Computed values

| formula | case | functional | remark | overall reaction energy per atom removed [eV] |
|---|---|---|---|---|
| fluorinated monoclinic ZrO2(-111), with 18.0 F per nm² | reaction Zr* + 4 F* + 4 Ga(NMe2)3(g) → Zr vacancy + Zr(NMe2)4(g) + 4 GaF(NMe2)2(g) at a top Zr atom (originally bonded to 6 F; already out on the surface, 6.4 Å from its lattice site), in a rebuilt form of the surface, 1.33 nm² cell | rev-vdW-DF2//r2SCAN+rVV10 | r2SCAN+rVV10 missed its lab check on which materials etch; the surface has many rebuilt forms, and lower ones may exist; the surface is metastable, as it has a lower form | 3.95 |